Simulation summary

At the r2SCAN+rVV10 level, C10H6Cl3NO2S (space group P-1) shows a distance to the next valence band of 0.00 eV.
At the r²SCAN level, Ba3Sn2 (space group P43212) shows a distance to the next valence band of 0.00 eV.
At the r2SCAN+rVV10 level, VF5 (space group P212121) shows a distance to the next valence band of 0.00 eV.
At the r2SCAN+rVV10 level, monoclinic Sn$_2$OF$_2$ (space group No. 11) shows a distance to the next valence band of 1.38 eV.
According to r²SCAN, monoclinic HgHF$_3$ (space group No. 14) has a distance to the next valence band of 0.03 eV.
According to r²SCAN, orthorhombic NaCd$_2$F$_5$ (space group No. 63) has a distance to the next valence band of 0.09 eV.
According to r2SCAN+rVV10, monoclinic Ba$_2$P$_7$Cl (space group No. 11) has a distance to the next valence band of 0.05 eV.
According to r²SCAN, monoclinic IrSiTe (space group No. 14) has a distance to the next valence band of 0.45 eV.
According to r²SCAN, triclinic Sr$_3$TeO$_6$ (space group No. 2) has a distance to the next valence band of 0.00 eV.
At the r²SCAN level, CuTaO3 (space group R-3) shows a distance to the next valence band of 0.00 eV.
According to r²SCAN, luzonite Ga3AlAs4 (space group P-43m) has a distance to the next valence band of 0.00 eV.
At the r2SCAN+rVV10 level, C4H9N4Sb (space group P-1) shows a distance to the next valence band of 0.03 eV.
According to r²SCAN, LiVF6 (space group C2/m) has a distance to the next valence band of 0.07 eV.
At the r²SCAN level, YCuSnS₃ (space group P2₁/m) shows a distance to the next valence band of 0.07 eV.
At the r²SCAN level, monoclinic NaInCl$_2$F$_2$ (space group No. 13) shows a distance to the next valence band of 0.21 eV.
According to r2SCAN+rVV10, BaCaSe2 (space group R3m) has a distance to the next valence band of 0.24 eV.
According to r2SCAN+rVV10, monoclinic BaSb$_2$S$_4$ (space group No. 9) has a distance to the next valence band of 0.06 eV.
At the r²SCAN level, monoclinic KNdP$_4$O$_{12}$ (space group No. 15) shows a distance to the next valence band of 0.04 eV.
At the r2SCAN+rVV10 level, rhombohedral Cd$_4$Te$_3$Se (space group No. 160) shows a distance to the next valence band of 0.00 eV.
At the r2SCAN+rVV10 level, monoclinic CsAlP$_2$S$_7$ (space group No. 5) shows a distance to the next valence band of 0.16 eV.
At the r²SCAN level, triclinic Ca$_2$Zn$_7$F$_{18}$ (space group No. 2) shows a distance to the next valence band of 0.02 eV.
According to r²SCAN, monoclinic MgZn$_3$W$_4$O$_{16}$ (space group No. 3) has a distance to the next valence band of 0.01 eV.
At the r2SCAN+rVV10 level, tetragonal Cs$_2$CdSnSe$_4$ (space group No. 121) shows a distance to the next valence band of 0.00 eV.
At the r²SCAN level, monoclinic LiTlZnF$_4$ (space group No. 11) shows a distance to the next valence band of 0.00 eV.
At the r2SCAN+rVV10 level, tetragonal In$_3$GaSb$_4$ (space group No. 121) shows a distance to the next valence band of 0.00 eV.
At the r²SCAN level, HfTi2Ni4Sb4 (space group I-42m) shows a distance to the next valence band of 0.00 eV.
At the r²SCAN level, trigonal Tl$_3$NbBr$_2$F$_6$ (space group No. 164) shows a distance to the next valence band of 1.24 eV.
According to r²SCAN, BaSrTi2O6 (space group I4mm) has a distance to the next valence band of 0.10 eV.
According to r2SCAN+rVV10, KBaTaS4 (space group P21/m) has a distance to the next valence band of 0.02 eV.
At the r²SCAN level, monoclinic Th$_2$Te$_3$O$_{11}$ (space group No. 14) shows a distance to the next valence band of 0.00 eV.
At the r²SCAN level, orthorhombic LaWN$_3$ (space group No. 40) shows a distance to the next valence band of 0.17 eV.
According to r2SCAN+rVV10, orthorhombic RbZnO (space group No. 71) has a distance to the next valence band of 1.04 eV.